First-principles data

Within PBE+D3(BJ), WSSe [P-3m1] (uniaxial strain ε = +0.75% along [11-20]) is found to have a lowest optical phonon at the zone centre (negative if imaginary) of 27.51 cm⁻¹, a mean electronic relative permittivity of 12.41 and a long-wavelength refractive index (mean over directions) of 3.523.
Within PBE, w-BN [P63mc] (-2.4% biaxial strain in the (0001) plane) is found to have a lowest optical phonon at the zone centre (negative if imaginary) of 476.0 cm⁻¹.